Computed values

We ran DFT-r2SCAN on CsRbAl2S4 in C2 (-2% uniaxial strain along [010]) and found that its volume is 30 Å³ per atom. When Y2ScCu3O6 in C2/m is calculated with DFT-PBEsol, the volume is 14 Å³ per atom. We ran DFT-r2SCAN on Hf2NbC3 in P-3m1 (+0.8% uniaxial strain along [0001]) and found that its volume is 12 Å³ per atom. We ran DFT-PBEsol on Ge13C in I-4m2 (+2% biaxial strain in the (001) plane) and found that its volume is 22 Å³ per atom. We ran DFT-r2SCAN on Al4PAs3 in R3m (at 4 GPa) and found that its volume is 21 Å³ per atom. We ran vdW-DF2 on AgCuAlIn3 in I212121 and found that its volume is 25 Å³ per atom. When Na2HfSO6 in R-3 is calculated with DFT-r2SCAN, the volume is 10 Å³ per atom. We ran SG4 on Zn4GaSi in Pmmm and found that its volume is 15 Å³ per atom. When SrHgIn2Ge in I4mm (-0.8% biaxial strain in the (110) plane) is calculated with PET-MAD-S 1.6 (machine-learned potential), the volume is 26 Å³ per atom. We ran DFT-HSE06 on CrNi4 in I4/m and found that its volume is 10 Å³ per atom. We ran HSEsol+SOC on CsTlCu2Br2Cl2 in C2 and found that its volume is 32 Å³ per atom. We ran DFT-r2SCAN on PbMg4S3Se2 in C2/m and found that its volume is 21 Å³ per atom.